{"compound": "LaFeSi", "space_group": "P4/nmm", "system": "element: Fe, temperature: 1200, vacancies: 2", "method": "PET-OMat, by classical dynamics", "remark": "an upper limit", "log10 of Fe's tracer diffusion coefficient (or its upper limit) at 1200 K with 2% of its sites empty, in dynamics under a universal potential [cm²/s]": -8.23}